First-principles data

| formula | space group | system | functional | remark | result |
|---|---|---|---|---|---|
| MnPd6In | P4/mmm | neutral Mn vacancy, 32-atom cell, from the pure elements | HSE06 | doubtful: it includes the strain energy of another functional's geometry | formation enthalpy 3.31 eV |
| Fe₃Ge₂ | R3̄m | - | PBEsol | - | S-wave velocity of the polycrystalline material 3.224 km/s; Θ_D (elastic) 455.9 K |
| Hf5S2Se6Te2 | P3m1 | As substituting for Te (site 1 of 2), 1 in 6 | MS-PBEl | doubtful: it includes the strain energy of another functional's geometry | substitutional energy 1.04 eV |
| Sc₂FeIn | P4/mmm | (110) surface, slab thickness = 6.7 Å | PBEsol | - | specific surface energy 1.62 J/m^2 |
| Hf₅Ti₂C₇ | P1̄ | tantalum-on-hafnium substitution (Ta_Hf) (site 3 of 3), 1 out of 10 | MS-PBEl | - | N(E) within ~0.4 eV of E_F 0.151 states/eV per atom |
| Hf₂Se₃Te | Cm | - | LDA | - | calculated gap between the highest occupied and lowest unoccupied levels 0.000 eV |
| Ge5Si | C2 | neutral Si vacancy, 48-atom cell | r²SCAN | - | average nearest-neighbor outward relaxation at the defect site 0.189 Å; maximum change in position of a host atom 0.815 Å |
| InGa₂BAs₄ | Cm | (010) surface, slab thickness = 9.8 Å | LDA | - | CBM depth below vacuum 4.38 eV |
| MgBeSi₂P₄ | I4̄ | - | r2SCAN-L | - | calculated electronic band gap 1.56 eV |
| Cu₂MnSiSe₄ | I4̄2m | neutral lithium interstitial (Liᵢ), 32 atoms/cell | vdW-DF2 | - | net spin magnetic moment per cell 19 Bohr magnetons; maximum site-projected spin moment 4.034 Bohr magnetons |
| CuIrS₂ | P2/m | (100) surface, slab thickness = 5.9 Å | HSE06 | - | calculated electronic band gap 1.49 eV |
| Ba2Cu4Zn5 | C2/m | Pt substituting for Cu (next to 2 Cu and 4 Zn), 25% Pt | rev-vdW-DF2 | - | N(E) within ~0.4 eV of E_F 0.423 states/eV per atom |
| CdHg₂S₃ | I4̄m2 | (100) surface, slab thickness = 8.3 Å | HSE06 | - | ionization energy 6.23 eV |
| Mg3Al2Se6 | R3 | neutral Al-on-Mg antisite, 33-atom cell | HSE06 | - | calculated widest DOS gap near the Fermi level E_F 2.289 eV; calculated gap between the highest occupied and lowest unoccupied levels 0.340 eV; net spin magnetic moment per cell 1 Bohr magnetons; maximum site-projected spin moment 0.180 Bohr magnetons |
| BaLa₄FeCu₄O₁₃ | P4/m | - | r²SCAN | - | N(E) within ~0.4 eV of E_F 0.155 states/eV per atom; spin polarisation of the electronic states near the Fermi level -3.92 %; maximum site-projected spin moment 3.804 Bohr magnetons |
| NiAu₂Sn₄ | C2/m | (001) surface, slab thickness = 11.5 Å | PBEsol | - | work function Φ 4.45 eV |
| Ti₂CSb | R3̄m | neutral titanium monovacancy (V_Ti), 28 atoms/cell | HLE17 | - | N(E) within ~0.4 eV of E_F 0.757 states/eV per atom |
| A15 V₃Au | - | arsenic-on-gold substitution (As_Au), 1 out of 8 | r²SCAN | - | substitutional energy -1.98 eV |
| FeGe₃ | P1̄ | - | r²SCAN | - | E_f 0.25 eV/atom |
| BaPdSbO₆ | P312 | neutral oxygen monovacancy (V_O), 27 atoms/cell | BLYP | - | N(E) within ~0.4 eV of E_F 0.553 states/eV per atom |
| Al2PAs | P3m1 | Sn substituting for Al (site 5 of 8), 1 in 32 | HSE06 | - | calculated widest DOS gap near the Fermi level E_F 1.082 eV; calculated gap between the highest occupied and lowest unoccupied levels 0.000 eV |
| HfZr₃S₈ | P2/m | isolated sheet, 1-layer | HSE06+D3(BJ) | - | calculated electronic band gap 2.02 eV |
| La₆SeSO₆ | R3 | - | SevenNet-0 (machine-learned potential) | - | bulk modulus B_0 57 GPa |
| BaBi₄O₆Br₂ | I4/mmm | neutral oxygen monovacancy (V_O) (next to 4 Bi), 26 atoms/cell | r2SCAN+D3(BJ) | - | average nearest-neighbor outward relaxation at the defect site -0.017 Å; maximum change in position of a host atom 0.296 Å |